Task: estimate the hybrid DFT (HSE06) result for the orthorhombic YGe$_{2}$NbO$_{6}$ (010) surface (Amm2) (slab thickness = 9.3 Å).
Answer: surface energy 0.55 J/m²